{"formula": "zircon-type hafnium silicate", "case": "biaxially strained by -3% in the (001) plane", "xc": "OFR2", "calculated band gap [eV]": 5.64, "experiment": "unstrained HfSiO4 (amorphous): band gap = 6.0 eV"}
{"formula": "HfWSe4", "sg": "C2/m", "xc": "HSE", "calculated band gap [eV]": 0.00}